When Hg2SeTe in I-42m is calculated with r2SCAN meta-GGA, the relative energy taking the P-4m2 atomic ordering with 33% unlike-species pairs as zero is -1.413 meV per atom.